Simulation summary

ZrPtSi in Pnma, (001) surface, 11.3 Å film by DFT-PBEsol => vacuum work function 3.92 eV
TiNiGe (010) in Pnma, 7.4 Å thin film by DFT (LDA) => vacuum work function 4.67 eV
GdFe2Ge2 (100) in I4/mmm, 6.0 Å thin film by DFT-PBEsol => vacuum work function 3.99 eV
Hf2W2N5 (010) in C2/m, 8.5 Å thin film by DFT-PBEsol => vacuum work function 3.11 eV
O1-CoO2 in P-3m1, sheet, 4 layers by rev-vdW-DF2 => vacuum work function 7.93 eV
Co (001) in Fm-3m, 13.8 Å thin film by RPBE => vacuum work function 4.44 eV; vs observed: Co (fcc, Fm-3m): work function = 5 eV
Mn2AlAs (100) in P21, 14.1 Å thin film by DFT-PBE => vacuum work function 4.23 eV
NiPt, slab model of the (110) surface, around 8 Å thick, {100} surface in the parent cubic setting, substitutional Cu on the outermost Pt sites by DFT-PBEsol => vacuum work function 4.39 eV
AlB2-type MoB2 (10-11), 4.1 Å thin film by DFT (LDA) => vacuum work function 5.16 eV
Pd (001) in Fm-3m, 9.8 Å thin film by revPBE => vacuum work function 4.92 eV; vs observed: Pd (fcc (A1), Fm-3m): work function = 4.99 eV
C14 Be2Cr (10-10), 3.6 Å thin film by DFT-PBE (remark: doubtful) => vacuum work function 4.56 eV
NbSSe, substitutional bismuth on the niobium site in a sheet, 14.3% Bi-doped by DFT-PBE (remark: doubtful) => vacuum work function 5.97 eV
MnS2 (001) in Pa-3, 5.4 Å thin film by DFT-PBEsol => vacuum work function 4.76 eV
ZrSn2 (010) in Fddd, 9.7 Å thin film by DFT-PBE => vacuum work function 4.22 eV
TiS2 in P-3m1, sheet, 2 layers by PBE+D3(BJ) => vacuum work function 5.81 eV
L12 Au3Ni in Pm-3m, (111) surface, 6.9 Å film by DFT-PBE => vacuum work function 5.20 eV
rock-salt HfN in Fm-3m, (001) surface, 6.8 Å film by PW91 => vacuum work function 2.36 eV; vs observed: HfN (Fm-3m): work function = 3.7 eV
trigonal Te in P3221, (10-11) surface, 14.8 Å film by DFT-PBE => vacuum work function 4.44 eV; vs observed: Te (P3121): work function = 4.7 eV (polycrystal, preferred literature value)
B20 CoSi in P213, (001) surface, 8.9 Å film by DFT-PBE => vacuum work function 4.50 eV; vs observed: CoSi (P213): work function = 4.87 eV (polycrystal)
L10 NiFe (110) in P4/mmm, 10.5 Å thin film by PW91 => vacuum work function 4.42 eV
BaSrPt2Sb6 (110) in Amm2, 5.3 Å thin film by DFT-PBE (remark: doubtful) => vacuum work function 3.58 eV
NbWSe3S in Cm, sheet, 1 layer by PBE+D3(BJ) => vacuum work function 5.47 eV
CuO in P42/mmc, (101) surface, 10.3 Å film by DFT-PBE => vacuum work function 5.48 eV; vs observed: CuO (tenorite, C2/c): work function = 5.3 eV
PdAuSn8, (010) film, about 12 Å thick (on the ordered crystal's own axes) by rev-vdW-DF2 => vacuum work function 4.16 eV
NbSnS2Se2 in Cm, sheet, 1 layer by PBE+D3(BJ) (remark: doubtful) => vacuum work function 5.32 eV
Hf2PSe2Cl, atomically thin sheet by DFT-PBE (remark: doubtful) => vacuum work function 5.04 eV
Li2GaPTe in P4/mmm, (110) surface, 10.1 Å film by r²SCAN+D3(BJ) => vacuum work function 4.60 eV
Ag3Zn in Pm-3m, (111) surface, 6.9 Å film by DFT-PBE => vacuum work function 4.23 eV
B1 ScN (110), 7.9 Å thin film by revPBE => vacuum work function 2.55 eV
RuB2 in Pmmn, (100) surface, 7.1 Å film by DFT-PBEsol => vacuum work function 4.98 eV
CoNiGeSi in P21/m, (001) surface, 11.7 Å film by DFT-PBEsol => vacuum work function 4.55 eV
TiSi2O6 (001) in C2/c, 10.1 Å thin film by DFT-PBE => vacuum work function 6.93 eV